[ωB97M-V//r2SCAN+rVV10] Si(111), with one H on each top Si atom, etch step (*Si)SiCl3 + HCl(g) → *SiH + SiCl4(g) (HCl breaking the last Si-Si back bond; once the site has reacted with 2 HCl), 1.15 nm² cell (remark: not checked against measurements): ΔE_ads before reaction (negative if bound) = -0.18 eV, minimum ΔE_rxn over the sites sampled (separated reactants → separated products) = -1.21 eV